Within HISS, V_B in cubic boron nitride (net spin 3 μB at charge 0 and 2 μB at charge -1) (remark: such values missed their lab check) is found to have an emission FWHM at 0 K for hole capture in charge state -1 of 0.61 eV.
Within HSE06 hybrid DFT, Nb_Ga in zincblende gallium phosphide (F-43m) (net spin 1 μB at charge +1 and 2 μB at charge 0) (remark: such values missed their lab check) is found to have an emission bandwidth at 0 K for electron capture by a center of charge +1 of 0.14 eV and an emission FWHM at 0 K for hole capture in charge state 0 of 0.14 eV.
Re_Al in corundum (alumina) (net spin 2 μB at charge 0 and 1 μB at charge -1) was studied in HSE06 hybrid DFT (remark: such values missed their lab check), where its emission bandwidth at 0 K for electron capture by a center of charge 0 equals 0.66 eV and its emission FWHM at 0 K for hole capture in charge state -1 equals 0.71 eV.
Vanadium (V, which isn't a vacancy) on Ti's site in rutile TiO2 (P42/mnm) (net spin 1 μB at charge 0 and 2 μB at charge -1) was studied in HSE06 hybrid DFT (remark: depends on the cell's size; the host also self-traps holes; such values missed their lab check), where its emission FWHM at 0 K for hole capture in charge state -1 equals 0.43 eV.
The P_C-C_i associate in 4H-silicon carbide (P63mc) (on the hexagonal site of C, net spin 1 μB at charge 0 and 0 μB at charge -1) was studied in DD-r2SCAN (remark: such values missed their lab check), where its emission bandwidth at 0 K for electron capture by a center of charge 0 equals 0.37 eV and its emission FWHM at 0 K for hole capture in charge state -1 equals 0.42 eV.
Within DD-r2SCAN, a substitutional vanadium impurity at the Ga site in monoclinic gallium oxide (on the Ga site with 4 O neighbours at a mean 1.84 Å, net spin 0 μB at charge +2 and 1 μB at charge +1, in a metastable form at charge +1) (remark: such values missed their lab check) is found to have an emission bandwidth at 0 K for electron capture by a center of charge +2 of 0.65 eV.
Ta on Hf's site in HfZrO4 (Pc) (net spin 1 μB at charge -2 and 0 μB at charge -3) was studied in r2SCAN meta-GGA (remark: one charge is never the lowest (negative U); a lower electronic state was found; the host also self-traps holes; such values missed their lab check), where its emission FWHM at 0 K for hole capture in charge state -3 equals 0.38 eV.
The Be_Ga-V_Ga associate in hexagonal gallium nitride (net spin 1 μB at charge +1 and 0 μB at charge 0, in a metastable form at charge 0) was studied in HSE06 hybrid DFT (remark: the same atoms are lower as another defect; such values missed their lab check), where its emission bandwidth at 0 K for electron capture by a center of charge +1 equals 0.44 eV and its emission FWHM at 0 K for hole capture in charge state 0 equals 0.43 eV.
Within DD-r2SCAN, B on Si's site next to a vacancy of N in beta-Si3N4 (P63/m) (on the N site with 3 Si neighbours at a mean 1.73 Å, net spin 0 μB at charge +2 and 1 μB at charge +1) (remark: one charge is never the lowest (negative U); such values missed their lab check) is found to have an emission bandwidth at 0 K for electron capture by a center of charge +2 of 0.65 eV.
The C_Si-Cl_i associate in diamond cubic silicon (Fd-3m) (net spin 1 μB at charge 0 and 0 μB at charge -1, in a metastable form at charge 0) was studied in DD-r2SCAN (remark: it has rearranged away from the named sites; such values missed their lab check), where its emission FWHM at 0 K for hole capture in charge state -1 equals 0.12 eV.
B on Al's site next to a vacancy of N in wurtzite AlN (P63mc) (net spin 1 μB at charge +2 and 0 μB at charge +1) was studied in HISS (remark: such values missed their lab check), where its emission bandwidth at 0 K for electron capture by a center of charge +2 equals 0.58 eV and its emission FWHM at 0 K for hole capture in charge state +1 equals 0.58 eV.
Within DD-r2SCAN, Rh_In in cubic indium phosphide (F-43m) (net spin 1 μB at charge +1 and 2 μB at charge 0) (remark: the spin is unsure; such values missed their lab check) is found to have an emission bandwidth at 0 K for electron capture by a center of charge +1 of 0.14 eV and an emission FWHM at 0 K for hole capture in charge state 0 of 0.13 eV.